{"formula": "In3AlGaN2As3", "sg": "Cm", "case": "(010) surface, 3.9 Å film", "xc": "LDA", "electron affinity (EA) [eV]": 3.8}